formula; symmetry; case; method; remark; E(ε) − E(0) [meV/atom]; direction-averaged in-plane stress σip (positive for tension) [GPa]
barium iron tantalate; No. 123; (001) in-plane biaxial strain of -1.5%; PET-OMat-S (machine-learned potential); not the ground state; 6.189; -4.902
Ni3Pt3FeMn; No. 115; (001) in-plane biaxial strain of -3%; MACE-MPA-0 (machine-learned potential); -; 23.92; -10.24
InGa2Al3N6; Cm; -1.2% biaxial strain in the (010) plane; PBE; -; 3.893; -4.301
Ti2ZrPb3O9; No. 25; +1% equibiaxial strain in (001), other strain components zero; PBEsol; -; 2.588; 3.008